First-principles data

compound  system  method  remark  calculated in-gap impurity band centroid above the valence band edge [eV]  calculated energy of the in-gap impurity band bottom with respect to the valence band edge [eV]  calculated upper edge of the dopant-induced band in the gap with respect to the valence-band maximum [eV]  fractional occupation of the impurity band in the band gap [%]  I site-projected character of the impurity band (IB) within the bandgap [%]  combined contribution of the sites adjacent to the I dopant to the in-gap defect band [%]
SnO2 (P42/mnm) with a substitutional iodine concentration of 1.7×10²¹ cm⁻³ (3.12% of the oxygen positions)  neutral dopant superlattice, lattice fixed at the undoped r2SCAN value, Cs site, without SOC  LAK on r²SCAN geometries  not checked against measurements; the host is distorted throughout the cell; another form is close in energy, and other methods may prefer it  0.40  0.25  0.55  100  28  5